DFT results

Crystal & Symmetry & Method & Remark & Elastic Debye temperature [K] \\
\hline
Sc$_2$Se$_3$ & R$\bar{3}$c & HSE06 & - & 310.2 \\
Al$_5$N$_4$As & Imm2 & PET-OMat-S (machine-learned potential) & - & 718.9 \\
Na2HPS4 & Cm & SevenNet-l3i5 (machine-learned potential) & doubtful: it relaxed to a cell whose proportions differ from the given one's by over 8% & 174.8 \\
InPdHf$_2$ & P4/mmm & HISS & - & 221.1 \\
IrCoNb$_{10}$ & C2/m & MACE-MPA-0 (machine-learned potential) & - & 316.0 \\
ordered In$_{0.75}$Al$_{0.25}$Sb$_{0.25}$As$_{0.75}$ & Pmm2 & LDA & - & 251.9 \\
TaHfSi & Ima2 & PBEsol & - & 400.6 \\
ZnCuIrBa & R3m & r2SCAN & - & 203.8 \\
AuAgLa$_4$Mg$_6$ & Fmm2 & PBEsol & - & 222.2 \\
CsSrP & P4/nmm & LDA & - & 159.7 \\
La2CuZn & R3m & rVV10 & - & 191.6 \\
ordered YSb$_{0.2}$As$_{0.8}$ & Immm & PBEsol & - & 330.7 \\
CdBe$_4$Te$_5$ & I$\bar{4}$m2 & HISS & - & 293.3 \\
InGa3SbAs3 & Amm2 & SevenNet-0 (machine-learned potential) & - & 218.7 \\
BaPdPt2O6 & Cmmm & PBEsol & - & 334.5 \\
ordered Mg$_{0.5}$Hg$_{0.5}$Te & Amm2 & MACE-MPA-0 (machine-learned potential) & - & 134.8 \\
ZnGa2SnN4 & I-4 & PBEsol & - & 522.7 \\
WSrO$_4$ & P2/c & PBEsol & - & 331.6 \\
ordered GeAs$_{0.25}$P$_{0.75}$ & I4mm & SevenNet-0 (machine-learned potential) & - & 242.4 \\
MnSc2S2Se2 & P1 & PBEsol & - & 169.9 \\
Sr$_4$GeSe$_5$ & I4 & PBEsol & - & 255.1 \\
ordered InP$_{0.6}$Sb$_{0.4}$ & Imm2 & PBEsol & - & 243.5 \\
V$_3$Nb$_3$Hf$_2$S$_{12}$ & P1 & MACE-MPA-0 (machine-learned potential) & - & 297.0 \\
Ti2ZrRh & P4/mmm & HSE06 & - & 349.3 \\
ordered In$_{0.75}$Ga$_{0.25}$P$_{0.5}$Sb$_{0.5}$ & R3m & PBEsol & - & 246.0 \\
Rh$_2$CoTa & P4/mmm & PBEsol & - & 474.3 \\
ZrGd$_3$O & P$\bar{4}$m2 & PBEsol & - & 259.5 \\
CsKTe & P42/mmc & SG4 & - & 103.8 \\
ZnLi$_4$N$_2$ & R$\bar{3}$m & PBEsol & - & 616.6 \\
ordered Zn$_{0.5}$Hg$_{0.5}$Se$_{0.25}$Te$_{0.75}$ & Pmm2 & PET-OMat-S (machine-learned potential) & - & 171.5 \\
ZnGePSb & Cc & PET-OMat-S (machine-learned potential) & - & 303.0 \\
In$_2$SrSe$_4$ & I422 & BEEF-vdW & - & 178.4 \\